Simulation summary

compound, symmetry, functional, real dielectric function ε_1(633 nm), imaginary permittivity ε″ at 633 nm
tetragonal CoPt5Zn4 intermetallic, P4/mmm, DFT-r2SCAN, -6.0, 17
Ca2SnBi6, C2/m, r²SCAN+rVV10, -11, 25
MgAg2Al, P4/mmm, DFT-r2SCAN, -9.1, 30
orthorhombic In3Ga8Al3 intermetallic, Immm, DFT-r2SCAN, -50, 30